{"compound": "BH3 adsorbed on bare monoclinic ZrO2(-111)", "system": "coverage 0.75 per nm², intact", "method": "r²SCAN+rVV10", "shortest bond from adsorbate B to surface Zr [Å]": 2.75, "shortest bond from adsorbate H to surface Zr [Å]": 2.14, "shortest bond from adsorbate B to surface O [Å]": 1.48, "largest change in B-H bond length on adsorption [Å]": 0.085}